Simulation summary

A neutral missing Ba atom (next to 3 Br, 1 Pd and 2 Pt) in Ba4PtPdBr2 in P2/m (32-atom supercell, referenced to the pure elements) was studied in HSE06 (remark: doubtful: it includes the strain energy of another functional's geometry), where its formation energy equals 2.10 eV.